Calculated properties

Task: estimate the HISS result for an O vacancy near the interface of Al2O3 on cation-terminated In0.5Ga0.5As(001) (4.5 Å into the amorphous Al2O3 from interface 2, the lower cation-terminated (001) face of In0.5Ga0.5As against Al2O3, at a site bonded to 3 Al) (remark: one site in one model; shallow levels aren't counted; a lower structure may be missing).
Answer: q (E_VBM ≤ EF ≤ E_CBM, In0.5Ga0.5As) 2 e